First-principles data

O in place of one Rh atom in the top plane of the Rh(100) surface, O relaxes off the site by rev-vdW-DF2 (remark: this method missed its lab check on pure metals) => ΔE for host + H2O(g) → host with O replacing one Rh + H2(g) + Rh(s) 0.75 eV, segregation energy E_seg with respect to the same type of site at a depth of 3.7 Å (negative if this site is favoured) -2.97 eV
Cu in place of one Si atom 2.7 Å below the Si-terminated hexagonal MoSi2(10-11) surface by r2SCAN+rVV10 on rescaled rev-vdW-DF2 geometries (remark: the same calculation in rev-vdW-DF2 missed its lab check on pure metals) => substitution energy E_sub (Cu on the Si site, elemental solid reference states) 1.03 eV, segregation energy E_seg with respect to the same type of site at a depth of 4.5 Å (negative if this site is favoured) -0.15 eV